| compound | space group | system | method | remark | result |
|---|---|---|---|---|---|
| Si: silicon with 1 N and 1 H added, and 3 Si removed, in charge state −2, structure e8b56b | - | - | Our DFT code (PBEsol) | - | net change in energy since the start -1.07 eV |
| MoS2, doped with 10^16.8 cm⁻³ Nb, grown at 675 °C with anion share 0.1 | - | - | VASP (PBEsol) | in holes, at the solubility limit | common logarithm of the doping limit per cubic centimetre 20.03 |
| HgCrO$_4$ (mercuric chromate) | Cmcm | (112) face | r2SCAN+rVV10 | - | ionisation energy I at the semilocal level 7.13 eV; EA (semi-local DFT) 5.41 eV |
| IrSbTe | P2$_1$3 | - | r²SCAN | - | computed smallest direct band-gap energy E$_g$,dir 1.29 eV |
| Ir$_3$Te$_6$Se$_2$ | R$\bar{3}$ | - | r²SCAN | - | density ρ 9.64 g/cc; decomposition energy (negative if stable) 97 meV per atom; cohesive energy 3.88 eV atom⁻¹; total DOS at the Fermi energy 0.38 per eV per atom |
| Os$_3$Pd/Os(0001) system under conditions of 150 °C and 100 Pa | - | - | Our DFT code (PBE) | counted from water less hydrogen | ΔE_O -0.43 eV |
| CuBe$_2$AlTe$_4$ | I$\bar{4}$2m | - | HSE06+D3 | - | volume per atom 23.7 Å3/atom |
| Ba$_2$Ir | I4/mcm | - | PBE | - | net magnetic moment μ 0.00 μ_B/atom |